- unmodified aluminum (111), ordered monolayer of the carboxylic acid C5H10O2 (R-COOH → RCOO* + ½ H2, R = butyl), Γ = 3.63 molecules nm⁻², 1/cell: rev-vdW-DF2 (remark: this kind of calculation missed its lab check) monolayer height, measured from the uncoated surface's highest atom to the molecules' highest atom with H omitted 5.1 angstrom
- 4H-SiC(0001), with one OH on each top Si atom, ordered monolayer of the silanetriol C6H7F9O3Si (O-H* + R-Si(OH)3 → O-Si(OH)2R* + H2O, R = 1H,1H,2H,2H-perfluorohexyl), Γ = 3.05 molecules nm⁻², 1/cell: rev-vdW-DF2 (remark: this kind of calculation missed its lab check; on the hexagonally stacked one of this polytype's two terraces; the silanes aren't cross-linked) monolayer height, measured from the uncoated surface's highest atom to the molecules' highest atom with H omitted 8.9 angstrom
- bare rutile SnO2(110), ordered monolayer of the phosphonic acid C12H27O3P (R-PO(OH)2 → RPO3H* + H*, R = dodecyl, H* on a surface anion), 3.11 molecules per nm², 2 per cell: rev-vdW-DF2 (remark: this kind of calculation missed its lab check; sensitive to the slab's thickness; a proton has passed between the heads, so the equation gives their average form) monolayer height, measured from the uncoated surface's highest atom to the molecules' highest atom with H omitted 10.3 angstrom
- bare Rh(111), ordered monolayer of the carboxylic acid C12H22O2 (R-COOH → RCOO* + ½ H2, R = undec-10-enyl), 4.02 molecules per nm², 1 per cell: rev-vdW-DF2 (remark: this kind of calculation missed its lab check) monolayer height, measured from the uncoated surface's highest atom to the molecules' highest atom with H omitted 12.7 angstrom
- bare β-Ga2O3(010), ordered monolayer of the sulfonic acid C18H38O3S (R-SO3H → RSO3* + H*, R = octadecyl, H* on a surface anion), Γ = 2.91 molecules nm⁻², 2/cell: rev-vdW-DF2 (remark: this kind of calculation missed its lab check) monolayer height, measured from the uncoated surface's highest atom to the molecules' highest atom with H omitted 15.0 angstrom
- bare anatase TiO2(101), ordered monolayer of the sulfonic acid C10H5F17O3S (R-SO3H → RSO3* + H*, R = 1H,1H,2H,2H-perfluorodecyl, H* on a surface anion), 2.58 molecules per nm², 1 per cell: rev-vdW-DF2 (remark: this kind of calculation missed its lab check) monolayer height, measured from the uncoated surface's highest atom to the molecules' highest atom with H omitted 11.3 angstrom